Calculated properties

We ran GW (G0W0@r²SCAN) on rhombohedral Bi₂MgTe₄ [R3̄m, No. 166] and found that its theoretical direct band gap is 1.235 eV.